{"formula": "MgBeHg₂Te₄", "sg": "I-42m, tetragonal", "xc": "HSE", "calculated minimum direct band gap [eV]": 1.405, "hole conductivity effective mass (directional harmonic mean) [m_e]": 0.217}
{"formula": "CaHOF", "sg": "R3m", "case": "+0.8% biaxial strain in the (0001) plane", "xc": "HSE", "calculated minimum direct band gap [eV]": 6.691, "strain-induced change in total energy [meV/atom]": 0.731, "mean in-plane normal stress in the tension-positive convention [GPa]": 1.029}
{"formula": "spinel CdIn₂O₄", "sg": "Fd-3m, cubic", "case": "+2.4% isotropic strain within the (111) plane", "xc": "DD-RSH-CAM", "calculated minimum direct band gap [eV]": 3.506}
{"formula": "CsRbCdCa₂O₄", "sg": "Cm, monoclinic", "xc": "DD-RSH-CAM", "calculated minimum direct band gap [eV]": 4.301}
{"formula": "CsK₂BiF₆", "sg": "R3, rhombohedral", "case": "under 3 GPa pressure", "xc": "evGW@r²SCAN", "calculated minimum direct band gap [eV]": 8.685}
{"formula": "GeAs₂Te₄", "sg": "R-3m, rhombohedral", "xc": "HSEsol", "calculated minimum direct band gap [eV]": 0.497}
{"formula": "Sc3In2Al2N7", "sg": "R-3m", "case": "+2% biaxial strain in the (0001) plane, other dimensions held", "xc": "TASK", "calculated minimum direct band gap [eV]": 2.146}
{"formula": "YGaAl₂N₄", "sg": "Cm, monoclinic", "case": "at the lattice parameters of ScGaAl₂N₄", "xc": "HSE", "calculated minimum direct band gap [eV]": 4.355}
{"formula": "RbK5P2", "sg": "P3m1", "xc": "GGA-PBEsol", "calculated minimum direct band gap [eV]": 0.328}
{"formula": "Na₃VO₄", "sg": "P-43m, cubic", "xc": "HSE", "calculated minimum direct band gap [eV]": 5.726}
{"formula": "MgAgAlTe₃", "sg": "Cm, monoclinic", "xc": "HSE03", "calculated minimum direct band gap [eV]": 1.468, "hole conductivity effective mass (directional harmonic mean) [m_e]": 0.639, "Hill-averaged shear modulus GH [GPa]": 15.08, "VRH Young's modulus [GPa]": 40.31, "ν (Hill average)": 0.336, "polycrystalline longitudinal sound velocity [km/s]": 3.608}
{"formula": "KInS3", "sg": "Cmc21", "xc": "PBE0-1/3", "calculated minimum direct band gap [eV]": 2.196}
{"formula": "MgCd3S4", "sg": "R3m", "case": "-4.5% biaxial strain in the (10-10) plane, other dimensions held", "xc": "HISS", "calculated minimum direct band gap [eV]": 3.100, "strain-induced change in total energy [meV/atom]": 48.05, "mean in-plane normal stress in the tension-positive convention [GPa]": -7.616}
{"formula": "Be₂ZnHgSe₄", "sg": "I-4, tetragonal", "xc": "SOGGA11-X", "calculated minimum direct band gap [eV]": 4.340}
{"formula": "ZnTe", "sg": "P3m1", "xc": "optB86b-vdW", "calculated minimum direct band gap [eV]": 1.073, "measured": "ZnTe (F-43m): band gap 2.3 eV (bulk)"}
{"formula": "TeICl", "sg": "P1, triclinic", "xc": "GW (G0W0 from HSE06)", "calculated minimum direct band gap [eV]": 1.932}
{"formula": "Ga₂PSb", "sg": "Cm, monoclinic", "xc": "HSE", "calculated minimum direct band gap [eV]": 1.070}
{"formula": "H", "sg": "P63/mmc", "xc": "r²SCAN", "calculated minimum direct band gap [eV]": 9.012, "measured": "H2 (solid, P63/mmc): optical gap 11.1 eV (solid hydrogen, absorption edge, approximate)"}
{"formula": "FrRb₂Ag₃Bi₂", "sg": "R-3m, rhombohedral", "xc": "rVV10", "calculated minimum direct band gap [eV]": 1.125}
{"formula": "MgBe₂N₂", "sg": "P-3m1, trigonal", "xc": "r²SCAN", "calculated minimum direct band gap [eV]": 5.866}
{"formula": "ScCd3AlO6", "sg": "R3m", "case": "at 4 GPa", "xc": "LDA", "calculated minimum direct band gap [eV]": 0.749}
{"formula": "pyrite-type SiN₂", "case": "+0.5% axial strain in the [110] direction", "xc": "DD-RSH-CAM", "calculated minimum direct band gap [eV]": 8.239}
{"formula": "MgCdS2", "sg": "I41/amd", "xc": "DD-r²SCANH", "calculated minimum direct band gap [eV]": 2.857}
{"formula": "Zr₃SSe₅", "sg": "P3m1, trigonal", "case": "-1% isotropic strain within the (0001) plane", "xc": "GFN1-xTB (tight binding)", "remark": "doubtful: it relaxed to a cell whose proportions differ from the given one's by over 8%", "calculated minimum direct band gap [eV]": 0.086}